Computed values

compound, space group, functional, ρ_calc [g/cc], energy relative to the most stable decomposition products [meV atom⁻¹], crystal binding energy relative to isolated atoms [eV per atom]
MoBiN3, "R3c, rhombohedral", DFT-r2SCAN, 8.66, 408, 4.30